Simulation summary

Calculations on the gas-phase dissociative electron attachment e⁻ + WHCl3 → WCl3 + H⁻ with PBE0-D3(BJ)//ωB97X-D3(BJ) (remark: not checked against measurements) yield a thermochemical reaction threshold ΔE(0 K) of 2.14 eV. Calculations on wz-GaN ((0001) thin film, in-plane biaxial strain +3%, homogeneous ferroelectric switching along the path through the planar h-BN-like configuration) with LDA yield a half the switched polarization along c of 125.5 μC/cm².